Simulation summary

According to r²SCAN, the (121) surface of Ca2Ni3Si5 [Ibam] (no spin) has a workfunction of 3.0 eV.
According to GGA-PBEsol, ZrNiGa [P-62m] has a magnetic moment per atom of 0.0 μB/atom.
At the r²SCAN level, monoclinic Cd31 Mo1 O16 Te16 [C2, #5] shows an enthalpy of formation of -0.8 eV/atom.
At the band alignment (HSE06, as a correction to r2SCAN) level, the (101) surface of orthorhombic Ge1 O8 Ti3 [C222, #21] (remark: about 1.0 eV less on a face of like energy) shows a HSE06 hole injection barrier from GaAs of 3.03 eV.
At the r²SCAN level, the (10-14) surface of hexagonal Hf2 N3 Y1 [P6_3/mmc, #194] shows a workfunction of 3.3 eV.
According to r2SCAN+rVV10, rhombohedral Pt2 Rb1 Te3 [R-3m, #166] has a magnetic moment per atom of 0.0 μB/atom.
According to r²SCAN, monoclinic Ge3 Ni5 [C2/c, #15] has a D_calc of 8.77 g/cm³, an E_hull (compound itself excluded from the hull) of -2 meV per atom, an energy of cohesion of 4.62 eV/atom and a N(EF) of 0.57 per eV per atom.
At the r²SCAN level, orthorhombic C1 O2 Sr1 [Imm2, #44] shows an enthalpy of formation of -1.9 eV/atom.